Calculated properties

crystal; system; theory; remark; result
aqueous reaction HF + H15FOSi10 (SMILES O[Si]1(F)[SiH]2[SiH2][SiH]3[SiH2][SiH]([SiH2]2)[SiH2][SiH]1[SiH2]3) → H16F2OSi10 (SMILES O[Si](F)(F)[SiH]1[SiH2][SiH]2[SiH2][SiH2][SiH2][SiH]([SiH2]2)[SiH2]1); solutes in molecular (undissociated) form, 1 M in pure water, implicit solvation only; ωB97M-V/SMD//B3LYP-D4; "checked against only a few measurements; the continuum hydrates HF too weakly"; "reaction Gibbs energy ΔrG at 25 °C -111.5 kJ mol⁻¹; electronic energy change of the reaction -142.2 kJ mol⁻¹"
aqueous reaction H2O + H16GeSi9 (SMILES [SiH2]1[SiH]2[SiH2][SiH]3[SiH2][SiH]1[SiH2][SiH]([SiH2]2)[GeH2]3) → H18GeOSi9 (SMILES O[SiH]1[SiH2][SiH]2[SiH2][SiH]([GeH3])[SiH2][SiH]([SiH2]1)[SiH2]2); solutes in molecular (undissociated) form, 1 M in pure water, implicit solvation only; ωB97M-V/C-PCM//B3LYP-D4; checked against only a few measurements; reaction Gibbs energy ΔrG at 25 °C -13.1 kJ mol⁻¹
SiH(OH)(NH₂)(SiH₃) + H₂O → Si(OH)₂(NH₂)(SiH₃) + H₂ (in water); solutes in molecular (undissociated) form, 1 M in pure water, implicit solvation only; PBE0-D3(BJ)/SMD//B3LYP-D4; checked against only a few measurements; reaction Gibbs energy ΔrG at 25 °C -78.9 kJ mol⁻¹
aqueous reaction H3PO4 + [In(OH)3(NH2)]⁻ → NH3 + [P(O)(OH)2(OIn(OH)3)]⁻; solutes in molecular (undissociated) form, 1 M in pure water, implicit solvation only; DLPNO-CCSD(T)/CBS//B3LYP-D4 plus ωB97M-V/SMD solvation; checked against only a few measurements; reaction Gibbs energy ΔrG at 25 °C -110.9 kJ mol⁻¹
aqueous process yielding Si(CH₃)₂(OSiH₃)(OP(O)(OH)₂) + SiH₃(OH) from Si(CH₃)₂(OSiH₃)₂ + H₃PO₄; solutes in molecular (undissociated) form, 1 M in pure water, implicit solvation only; r2SCAN-D4/SMD//B3LYP-D4; checked against only a few measurements; reaction Gibbs energy ΔrG at 25 °C 7.0 kJ mol⁻¹
transformation of W(O)₂(OH)(OW(O)₂(OH)) into W(O)₂(OH)(OP(O)(OH)₂) by aqueous H₃PO₄ with release of W(O)₂(OH)₂; solutes in molecular (undissociated) form, 1 M in pure water, implicit solvation only; ωB97M-V/SMD//B3LYP-D4; checked against only a few measurements; "reaction Gibbs energy ΔrG at 25 °C 14.0 kJ mol⁻¹; electronic energy change of the reaction 14.9 kJ mol⁻¹"
transformation of Sn(OH)₃(OGa(OH)₂(H₂O)) into Sn(OH)₃(OP(O)(OH)₂) by aqueous H₃PO₄ with release of Ga(OH)₃(H₂O); solutes in molecular (undissociated) form, 1 M in pure water, implicit solvation only; ωB97M-V/C-PCM//B3LYP-D4; checked against only a few measurements; reaction Gibbs energy ΔrG at 25 °C 4.4 kJ mol⁻¹
reaction of Zr(OH)₃(NHZr(OH)₃) with H₂O₂ in water to yield Zr(OH)₃(OOH) and Zr(OH)₃(NH₂); solutes in molecular (undissociated) form, 1 M in pure water, implicit solvation only; ωB97M-V/SMD//B3LYP-D4; checked against only a few measurements; "reaction Gibbs energy ΔrG at 25 °C -77.3 kJ mol⁻¹; electronic energy change of the reaction -69.0 kJ mol⁻¹"
HCl + SiH(SiH₃)₃ → H₂ + SiCl(SiH₃)₃ (in water); solutes in molecular (undissociated) form, 1 M in pure water, implicit solvation only; PBE0-D3(BJ)/SMD//B3LYP-D4; checked against only a few measurements; reaction Gibbs energy ΔrG at 25 °C -54.5 kJ mol⁻¹
HF + SnH₃(SiH₃) → SiH₃F + SnH₄ (in water); solutes in molecular (undissociated) form, 1 M in pure water, implicit solvation only; LC-ωPBE-D3(BJ)/SMD//B3LYP-D4; "checked against only a few measurements; the continuum hydrates HF too weakly"; reaction Gibbs energy ΔrG at 25 °C -82.4 kJ mol⁻¹
SiF₃(NH₂) + H₂O → NH₃ + SiF₃(OH) (in water); solutes in molecular (undissociated) form, 1 M in pure water, implicit solvation only; DLPNO-CCSD(T)/CBS//B3LYP-D4 plus ωB97M-V/SMD solvation; checked against only a few measurements; reaction Gibbs energy ΔrG at 25 °C -33.2 kJ mol⁻¹
aqueous reaction H3PO4 + H9N3O2Si3 (SMILES O[Si]1(O)N[SiH2]N[SiH2]N1) → Si(OH)2(OP(O)(OH)2)(NHSiH2NHSiH2NH2); solutes in molecular (undissociated) form, 1 M in pure water, implicit solvation only; ωB97M-V/SMD//B3LYP-D4; checked against only a few measurements; "reaction Gibbs energy ΔrG at 25 °C -59.0 kJ mol⁻¹; electronic energy change of the reaction -124.4 kJ mol⁻¹"
the aqueous reaction HCl + Zr(OH)3(OZrF3) → ZrF3Cl + Zr(OH)4; undissociated molecules at 1 mol/L in pure water, no explicit solvent; LC-ωPBE-D3(BJ)/SMD//B3LYP-D4; checked against only a few measurements; reaction Gibbs energy ΔrG at 25 °C -0.1 kJ mol⁻¹
CH₃C(O)OOH + Si(SiH₃)₄ → CH₃COOH + Si(SiH₃)₃(OSiH₃) (in water); solutes in molecular (undissociated) form, 1 M in pure water, implicit solvation only; r2SCAN-D4/SMD//B3LYP-D4; checked against only a few measurements; reaction Gibbs energy ΔrG at 25 °C -445.5 kJ mol⁻¹
HF + SiCl(OH)(OSiH₃)₂ → HCl + SiF(OH)(OSiH₃)₂ (in water); solutes in molecular (undissociated) form, 1 M in pure water, implicit solvation only; r2SCAN-D4/SMD//B3LYP-D4; "checked against only a few measurements; the continuum hydrates HF too weakly"; reaction Gibbs energy ΔrG at 25 °C -46.3 kJ mol⁻¹
SiH₂F(GeH₃) + H₂O → SiH₂F(OH) + GeH₄ (in water); solutes in molecular (undissociated) form, 1 M in pure water, implicit solvation only; ωB97M-V/SMD//B3LYP-D4; checked against only a few measurements; "reaction Gibbs energy ΔrG at 25 °C -104.3 kJ mol⁻¹; electronic energy change of the reaction -89.4 kJ mol⁻¹"